{"formula": "surface-bound SiOCH3 on silicon-terminated NbSi2(10-12)", "xc": "rev-vdW-DF2", "shortest Si-Si bond length at the adsorbate/surface interface [Å]": 2.43, "closest Si(ads)–Nb(surf) contact [Å]": 2.65, "C-H bond length of the adsorbed species [Å]": 1.10, "C-O bond length of the adsorbed species [Å]": 1.44, "O-Si bond length of the adsorbed species [Å]": 1.65}
{"formula": "SiF2 adsorbed on Si-terminated C54-TiSi2(111) precovered with 17.6 Si per nm²", "case": "1.36 nm² cell", "xc": "rev-vdW-DF2", "remark": "the surface itself rearranges; the layer rearranges into a lower form than its reference; the layer has a lower arrangement that the search missed; the search may have missed a lower arrangement of the layer", "shortest Si-Si bond length at the adsorbate/surface interface [Å]": 2.38, "F-Si bond length of the adsorbed species [Å]": 1.61}
{"formula": "cyclo[CH(Si)CHCHCHCH] adsorbed on Ni/Si-terminated NiSi(111)", "xc": "rev-vdW-DF2", "shortest Si-Si bond length at the adsorbate/surface interface [Å]": 2.39, "closest Si(ads)–Ni(surf) contact [Å]": 2.48, "closest C(ads)–Si(surf) contact [Å]": 1.94, "Si-C bond length of the adsorbed species [Å]": 2.01, "length of the longest C-C bond within the adsorbed species [Å]": 1.56}
{"formula": "SiCl adsorbed on Si-terminated tetragonal MoSi2(112) precovered with 4.8 Si per nm²", "case": "1.24 nm² cell", "xc": "rev-vdW-DF2", "shortest Si-Si bond length at the adsorbate/surface interface [Å]": 2.27, "closest Si(ads)–Mo(surf) contact [Å]": 2.60, "Si-Cl bond length of the adsorbed species [Å]": 2.08}
{"formula": "surface-bound SiHI on silicon-terminated Mo3Si(110)", "xc": "rev-vdW-DF2", "shortest Si-Si bond length at the adsorbate/surface interface [Å]": 2.37, "closest Si(ads)–Mo(surf) contact [Å]": 2.46, "closest I(ads)–Mo(surf) contact [Å]": 2.98, "Si-H bond length of the adsorbed species [Å]": 1.50, "Si-I bond length of the adsorbed species [Å]": 2.65}
{"formula": "SiI adsorbed on Si-terminated ZrSi2(021) (axes c < a < b)", "xc": "rev-vdW-DF2", "remark": "some starts fell apart, so it may be short-lived", "shortest Si-Si bond length at the adsorbate/surface interface [Å]": 2.42, "closest Si(ads)–Zr(surf) contact [Å]": 2.94, "Si-I bond length of the adsorbed species [Å]": 2.50}
{"formula": "Si-terminated PtSi(011) slab (axes b < a < c) carrying adsorbed SiHI", "xc": "rev-vdW-DF2", "shortest Si-Si bond length at the adsorbate/surface interface [Å]": 2.44, "closest Si(ads)–Pt(surf) contact [Å]": 2.48, "Si-H bond length of the adsorbed species [Å]": 1.50, "Si-I bond length of the adsorbed species [Å]": 2.53}
{"formula": "SiCl2 adsorbed on the Si-terminated (112) surface of tetragonal WSi2", "xc": "rev-vdW-DF2", "shortest Si-Si bond length at the adsorbate/surface interface [Å]": 2.28, "closest Si(ads)–W(surf) contact [Å]": 2.54, "Cl-Si bond length of the adsorbed species [Å]": 2.09}